First-principles data

We ran harmonic transition-state theory on optB88-vdW//rev-vdW-DF2 on the reaction Ni(EtCp)2* + H* → Ni(EtCp)* + EtCpH* on Al/Ni-terminated NiAl(110) (EtCpH: 1-ethylcyclopentadiene) (remark: the same calculation in rev-vdW-DF2 missed its lab check on barriers; the path may rise further; only an estimate, as no saddle converged) and found that its log10 of the forward rate constant in s⁻¹ (200 °C, per site at unit coverages) is 2.6, its log10 of the forward rate constant in s⁻¹ (300 °C, per site at unit coverages) is 4.5, its log10 of the forward rate constant in s⁻¹ (400 °C, per site at unit coverages) is 5.9 and its log10 of the backward rate constant in s⁻¹ (300 °C, per site at unit coverages) is -7.0.